DFT results

At the r2SCAN level, rhombohedral MgAl2SnO6 in R3, no. 146 (+1.5% (0001) biaxial strain, out-of-plane dimension fixed) shows a mean distance to the nearest neighbour of 1.921 Å, a shortest distance from Mg to its first shell of neighbours of 2.065 Å and a longest distance from Mg to its first shell of neighbours of 2.165 Å.
At the PET-OMAD-S (machine-learned potential) level, SiSeS in I212121 shows a formation energy of -0.53 eV/atom.
According to r²SCAN+D3(BJ)-ATM, tetragonal YAsV2O8 in I-4m2, no. 119 has an electron effective mass of 1.54 m_e.
At the HSE06 level, orthorhombic TaWMo2Si8 in Pmmm, no. 47 shows a computed band gap of 0.00 eV.
According to MACE-MPA-0 (machine-learned potential), tetragonal MgCdZn2O4 in I-4m2, no. 119 has a formation energy of -1.65 eV/atom.
According to r2SCAN, monoclinic HfTaSi2O7 in C2, no. 5 has a density of states within about 0.4 eV of the Fermi level of 0.251 states/eV per atom.
According to HISS, tetragonal CsKTl2Pb2 in P4mm, no. 99 has a bulk modulus of 14 GPa.
According to PET-MAD-S 1.6 (machine-learned potential), monoclinic Tl2PdHgCl6 in C2/m, no. 12 ([001]–[010] shear strain: +4.5%) has an energy relative to the unstrained cell of 1.298 meV/atom and a shear stress of 0.309 GPa.
At the PBEsol level, Cu5Al in Cmmm shows a volume of 11.8 Å³/atom.
At the PET-OMat-S (machine-learned potential) level, rhombohedral In6GaP4As3 in R3m, no. 160 shows a formation energy of -0.24 eV/atom.
According to r2SCAN, monoclinic InAl3Sb2As2 in Cm, no. 8 has a volume of 27.4 Å³/atom.
At the mTASK level, triclinic In2Si2S3O3 in P1, no. 1 (+1% uniaxial deformation along [001]) shows a computed smallest direct gap of 2.998 eV.